| compound | system | theory | remark | result |
|---|---|---|---|---|
| Ge(100)-(2×1), with one F on each dimer atom | etch step Br2(g) → Br (on a further Ge and a further Ge) + Br (on the site's own Ge), with the surface's Ge-Ge parted, and Ge-F formed (the first reaction of Br2 near the Ge-Ge back bond of (*Ge)2GeF2; once the site has reacted with 1 F2), 1.28 nm² cell | transition-state theory on r2SCAN+rVV10 | this method missed its lab check on barriers; another bond may react more easily | log10 of the elementary-step rate per free surface site in s⁻¹ from the gas at p = 1 Torr and T = 25 °C -0.8; log10 of the elementary-step rate per free surface site in s⁻¹ from the gas at p = 1 Torr and T = 250 °C 0.2; log10 of the elementary-step rate per free surface site in s⁻¹ from the gas at p = 1 Torr and T = 600 °C 0.9; log₁₀[k(25 °C)/s⁻¹] for reaction from the adsorbed complex 4.8; log₁₀[k(250 °C)/s⁻¹] for reaction from the adsorbed complex 7.9; log₁₀[k(600 °C)/s⁻¹] for reaction from the adsorbed complex 9.5 |
| α-cristobalite SiO2(101) with 4.9 single silanols per nm² | reaction O-Sb(NMe2)2* + H2S → O-Sb(NMe2)(SH)* + HNMe2 (co-reactant's ligand exchange; following O-H* + Sb(NMe2)3 → O-Sb(NMe2)2* + HNMe2; the grafted Sb is bonded to one O of the surface), 1.63 nm² cell | transition-state theory on rev-vdW-DF2//r2SCAN+rVV10 | r2SCAN+rVV10 missed its lab check on barriers | common logarithm of the barrier-crossing frequency per free site, in s⁻¹, from the gas at 1 Torr and 100 °C 3.0; common logarithm of the barrier-crossing frequency per free site, in s⁻¹, from the gas at 1 Torr and 200 °C 2.7; common logarithm of the barrier-crossing frequency per free site, in s⁻¹, from the gas at 1 Torr and 300 °C 2.6; common logarithm of the barrier-crossing frequency per free site, in s⁻¹, from the gas at 1 Torr and 400 °C 2.5; lg(k/s⁻¹), adsorbed state → TS, at 100 °C 8.3; lg(k/s⁻¹), adsorbed state → TS, at 200 °C 9.0 |